First-principles data

B2GP-PLYP-D3(BJ)//ωB97X-D3(BJ) gives the gas-phase dissociation AlMe2(PH3) → AlMe2 + PH3 (remark: not checked against measurements) a bond dissociation energy at 0 K of 0.40 eV.
CCSD(T)//ωB97X-D3(BJ) gives the vapor-phase elimination of atomic Br from TaClBr3 to give TaClBr2 (remark: not checked against measurements; a ground state's spin is unsure) a bond dissociation energy at 0 K of 3.75 eV.
B2GP-PLYP-D3(BJ)//ωB97X-D3(BJ) predicts that the gas-phase dissociation Nb(O)Me → NbMe + O (remark: not checked against measurements) has a bond dissociation energy at 0 K of 7.81 eV.
PBE0-D3(BJ)//ωB97X-D3(BJ) gives the gas-phase dissociation TiF2(NMe2)2 → TiF2(NMe2) + NMe2 (remark: not checked against measurements) a bond dissociation energy at 0 K of 3.04 eV.
B2GP-PLYP-D3(BJ)//ωB97X-D3(BJ) predicts that the gas-phase dissociation Ti(NH2)3(NMe2) → Ti(NH2)3 + NMe2 (remark: not checked against measurements) has a bond dissociation energy at 0 K of 3.38 eV.
ωB97M-V//ωB97X-D3(BJ) predicts that the unimolecular gas-phase decomposition of La(CF3)2 to La(CF3) + CF3 (remark: not checked against measurements; spin-contaminated; the neutral has a lower form) has a bond dissociation energy at 0 K of 3.48 eV.
B2GP-PLYP-D3(BJ)//ωB97X-D3(BJ) predicts that the gas-phase dissociation Ru(allyl)Cl(CO)2 → Ru(allyl)(CO)2 + Cl (remark: not checked against measurements) has a bond dissociation energy at 0 K of 3.17 eV.
PBE0-D3(BJ)//ωB97X-D3(BJ) predicts that the gas-phase dissociation InMe(OSiH3) → In(OSiH3) + CH3 (remark: not checked against measurements) has a bond dissociation energy at 0 K of 0.57 eV.
PBE0-D3(BJ)//ωB97X-D3(BJ) predicts that the gas-phase dissociation BMeEt → BEt + CH3 (remark: not checked against measurements) has a bond dissociation energy at 0 K of 3.51 eV.
CCSD(T)//ωB97X-D3(BJ) predicts that the gas-phase dissociation BMe2 → BMe + CH3 (remark: not checked against measurements) has a bond dissociation energy at 0 K of 3.04 eV.
CCSD(T)//ωB97X-D3(BJ) gives the vapor-phase elimination of atomic Br from PtBr4 to give PtBr3 (remark: not checked against measurements; a ground state's spin is unsure) a bond dissociation energy at 0 K of 1.41 eV.
CCSD(T)//ωB97X-D3(BJ) predicts that the vapor-phase elimination of atomic O from RuO2H to give Ru(O)H (remark: not checked against measurements; some of this molecule's thresholds have a large triples correction) has a bond dissociation energy at 0 K of 5.41 eV.
ωB97M-V//ωB97X-D3(BJ) gives the gas-phase dissociation tBuOH → (CH3)2COH + CH3 (parent molecule: tert-butanol) (remark: not checked against measurements) a bond dissociation energy at 0 K of 3.61 eV.
PBE0-D3(BJ)//ωB97X-D3(BJ) predicts that the vapor-phase elimination of atomic Cl from IrOCl4 to give IrOCl3 (remark: not checked against measurements) has a bond dissociation energy at 0 K of 1.51 eV.
ωB97M-V//ωB97X-D3(BJ) gives the gas-phase dissociation Ge(NHMe)(NEtMe) → Ge(NEtMe) + NHMe (remark: not checked against measurements) a bond dissociation energy at 0 K of 3.28 eV.
ωB97M-V//ωB97X-D3(BJ) gives the unimolecular gas-phase decomposition of HfF3(NH3) to HfF3 + NH3 (remark: not checked against measurements) a bond dissociation energy at 0 K of 0.90 eV.
ωB97M-V//ωB97X-D3(BJ) predicts that the vapor-phase elimination of atomic O from MnOF2 to give MnF2 (remark: not checked against measurements; the double hybrid and the other functionals disagree) has a bond dissociation energy at 0 K of 2.45 eV.
PBE0-D3(BJ)//ωB97X-D3(BJ) gives the gas-phase dissociation Ru(C2H4)(CO) → Ru(CO) + C2H4 (remark: not checked against measurements; a ground state's spin is unsure) a bond dissociation energy at 0 K of 1.49 eV.
ωB97M-V//ωB97X-D3(BJ) predicts that the gas-phase dissociation GaCl2(SMe) → GaCl(SMe) + Cl (remark: not checked against measurements) has a bond dissociation energy at 0 K of 4.22 eV.
ωB97M-V//ωB97X-D3(BJ) gives the gas-phase dissociation AlMe2(NMe2) → AlMe2 + NMe2 (remark: not checked against measurements) a bond dissociation energy at 0 K of 4.14 eV.
PBE0-D3(BJ)//ωB97X-D3(BJ) predicts that the gas-phase dissociation PtCl4 → PtCl3 + Cl (remark: not checked against measurements) has a bond dissociation energy at 0 K of 1.94 eV.
PBE0-D3(BJ)//ωB97X-D3(BJ) predicts that the gas-phase dissociation WCl3Br → WCl2Br + Cl (remark: not checked against measurements) has a bond dissociation energy at 0 K of 3.87 eV.
PBE0-D3(BJ)//ωB97X-D3(BJ) gives the gas-phase dissociation Htfac → CH3C(O)CHC(CF2)OH + F (parent molecule: trifluoroacetylacetone (enol)) (remark: not checked against measurements) a bond dissociation energy at 0 K of 4.69 eV.
r2SCAN-D4//ωB97X-D3(BJ) gives the vapor-phase elimination of atomic O from Ir(O)H to give IrH (remark: not checked against measurements) a bond dissociation energy at 0 K of 5.14 eV.